Computed values

crystal	symmetry	case	method	computed smallest direct gap [eV]
Ba2GaSnAs	P21/m, no. 11	(010) facet, d_slab = 4.6 Å	HSE12	1.633